DFT results

## α-Al<sub>2</sub>O<sub>3</sub>, osmium atom occupying an aluminum lattice site (Os<sub>Al</sub>), charge -2, spin 1/2, about C1 symmetry, nucleus: O with 4 Al at 1.84 to 2.01 Å, 3.2 Å from the atom with the most spin
r²SCAN on HSE06 geometries results
remark: this charge is never the stable one; in a test radical the isotropic part was over 25% off the all-electron value
isotropic ¹⁷O hyperfine coupling a: -9.35 MHz
axial ¹⁷O hyperfine coupling b (A∥ = a + 2b): -0.87 MHz

## monoclinic HfO2 in P21/c, Mg on Hf's site next to Nb on Hf's site, charge 0, spin 1/2, about C1 symmetry, nucleus: O with 1 Mg at 2.17 Å and 2 Hf at 2.17 to 2.23 Å, with the most spin
r²SCAN on HSE06 geometries results
remark: this charge is never the stable one; in a test radical the isotropic part was over 25% off the all-electron value
isotropic ¹⁷O hyperfine coupling a: -89.5 MHz
axial ¹⁷O hyperfine coupling b (A∥ = a + 2b): -115 MHz

## monoclinic ZrO<sub>2</sub> in P2<sub>1</sub>/c, monoclinic, titanium atom occupying a zirconium lattice site adjacent to an oxygen interstitial (Ti<sub>Zr</sub>–O<sub>i</sub>), charge -1, spin 1/2, about C1 symmetry, nucleus: O with 2 O at 2.04 to 2.34 Å and 3 Zr at 2.13 to 2.32 Å, part of the defect and with the most spin
HSE06 results
remark: this charge is never the stable one
isotropic ¹⁷O hyperfine coupling a: -58.5 MHz
axial ¹⁷O hyperfine coupling b (A∥ = a + 2b): -95.4 MHz
quadrupole coupling eQVzz/h of ¹⁷O: -8.51 MHz
field-gradient asymmetry η: 0.26
net spin on the atom (in its Voronoi cell): 0.591 electrons
net s spin on the atom (in its PAW sphere): 0.011 electrons

## beta-Ga<sub>2</sub>O<sub>3</sub> in C2/m, monoclinic, iron atom occupying a gallium lattice site adjacent to an indium atom occupying a gallium lattice site (Fe<sub>Ga</sub>–In<sub>Ga</sub>), charge 0, spin 5/2, on the Ga site with 6 O at a mean 2.00 Å and the Ga site with 6 O at a mean 2.00 Å, about C1 symmetry, nucleus: O with 3 Ga at 1.86 to 2.07 Å and 1 Fe at 2.10 Å, 2.1 Å from the atom with the most spin
DD-PBE0 on HSE06 geometries results
isotropic ¹⁷O hyperfine coupling a: -9.47 MHz
axial ¹⁷O hyperfine coupling b (A∥ = a + 2b): -2.58 MHz
quadrupole coupling eQVzz/h of ¹⁷O: -2.66 MHz
net spin on the atom (in its Voronoi cell): 0.072 electrons

## cubic Y2O3 in Ia-3, Ge on Y's site next to Zr on Y's site, charge +1, spin 1/2, on the Y site with 6 O at a mean 2.28 Å and the Y site with 6 O at a mean 2.28 Å, about C1 symmetry, nucleus: O with 3 Y at 2.23 to 2.26 Å and 1 Ge at 2.46 Å, 2.46 Å from the atom with the most spin
r²SCAN on HSE06 geometries results
remark: this charge is never the stable one; in a test radical the isotropic part was over 25% off the all-electron value
isotropic ¹⁷O hyperfine coupling a: -55.1 MHz
axial ¹⁷O hyperfine coupling b (A∥ = a + 2b): -14.7 MHz

## MgO, gallium atom occupying a magnesium lattice site adjacent to a lithium atom occupying a magnesium lattice site (Ga<sub>Mg</sub>–Li<sub>Mg</sub>), charge +1, spin 1/2, about Cs symmetry, nucleus: O with 5 Mg at 2.14 to 2.22 Å and 1 Li at 2.31 Å, with the most spin
HSE06 results
remark: HSE06, which gave the structure, may spread the hole too far
isotropic ¹⁷O hyperfine coupling a: -38.0 MHz
axial ¹⁷O hyperfine coupling b (A∥ = a + 2b): -103 MHz
quadrupole coupling eQVzz/h of ¹⁷O: -13.4 MHz
field-gradient asymmetry η: 0.00
net spin on the atom (in its Voronoi cell): 0.679 electrons
net s spin on the atom (in its PAW sphere): 0.010 electrons

## HfZrO4 in Pc, Y on Zr's site next to a vacancy of O, polar orthorhombic phase, Hf and Zr in alternate (001) planes, charge 0, spin 1/2, on the O site with 1 Hf and 2 Zr at a mean 2.11 Å, about C1 symmetry, nucleus: O with 2 Hf at 2.04 to 2.13 Å and 1 Zr at 2.17 Å, 2.13 Å from the atom with the most spin
HSE06 results
isotropic ¹⁷O hyperfine coupling a: -7.90 MHz
axial ¹⁷O hyperfine coupling b (A∥ = a + 2b): -1.84 MHz
quadrupole coupling eQVzz/h of ¹⁷O: 2.29 MHz
field-gradient asymmetry η: 0.61
net spin on the atom (in its Voronoi cell): 0.035 electrons
net s spin on the atom (in its PAW sphere): 0.001 electrons

## HfSiO<sub>4</sub> in I4<sub>1</sub>/amd, tetragonal, scandium atom occupying a hafnium lattice site (Sc<sub>Hf</sub>), charge +1, spin 1, about C1 symmetry, nucleus: O with 1 Si at 1.71 Å, 1 Sc at 2.29 Å and 1 Hf at 2.40 Å, with the most spin
HSE06 results
remark: a lower, rearranged state exists
isotropic ¹⁷O hyperfine coupling a: -23.7 MHz
axial ¹⁷O hyperfine coupling b (A∥ = a + 2b): -59.9 MHz
quadrupole coupling eQVzz/h of ¹⁷O: -13.0 MHz
field-gradient asymmetry η: 0.43
net spin on the atom (in its Voronoi cell): 0.791 electrons
net s spin on the atom (in its PAW sphere): 0.012 electrons